First-principles data

Fe4Ni3Pt (space group I4/mmm); MACE-MPA-0 (machine-learned potential); transverse elastic wave velocity in the polycrystal: 2.810 km s⁻¹; Debye temperature from elastic wave velocities: 407.2 K
MgCoO3 (space group R-3), (0001) face, 9.0 Å thick; hybrid DFT (HSE06) (remark: doubtful: it includes the strain energy of another functional's geometry); E_surf: 0.77 J/m2
Ta2WMo8 (space group C2/m); PET-OMat-S (machine-learned potential) (remark: without LO-TO splitting); highest optical phonon frequency at Γ: 250 cm^-1
silver(II) trifluoromethanesulfonate (AgC2S2O6F6) (space group P-1), freestanding sheet, 1L; r2SCAN+D3(BJ); energy of cleavage: 0.11 J/m2
Mg2PbSiP4 (space group I-4); DFT (r2SCAN); transverse elastic wave velocity in the polycrystal: 2.934 km s⁻¹; Debye temperature from elastic wave velocities: 340.6 K
WMoCr, thin film exposing the (100) face, about 9 Å thick, orientation given in the ordered crystal's axes, with iron in place of the outermost chromium; DFT-PBEsol; net magnetic moment μ: 0.09 μ_B/atom
YScInAl (space group P4mm), In-site Cd (CdIn), substituted fraction x = 1/8; DFT-PBEsol; density of states N(E) averaged over approximately E_F ± 0.4 eV: 0.596 states/eV per atom
Yb3GdCu8 (space group P-4m2); MACE-MPA-0 (machine-learned potential); average volume per atom: 16.9 Å³/atom
La3Pt4Ge2 (space group C2/m), (010) face, 4.3 Å thick; DFT-PBEsol; density of states N(E) averaged over approximately E_F ± 0.2 eV: 0.703 states/eV per atom
La5Ag4Cu (space group P4/mmm), (101) face, 14.5 Å thick; DFT (r2SCAN); density of states N(E) averaged over approximately E_F ± 0.2 eV: 0.893 states/eV per atom
Li2MgRuO4 (space group P2/m), neutral Li self-interstitial (Li_i), relative to the pure elements, supercell of 32 atoms; DFT (r2SCAN); formation enthalpy: -0.66 eV
Ag4CuIn (space group P4/mmm), neutral Ag-site vacancy (VAg) (12-fold site), relative to the pure elements, supercell of 24 atoms; optPBE-vdW (remark: doubtful: it includes the strain energy of another functional's geometry); formation enthalpy: 0.27 eV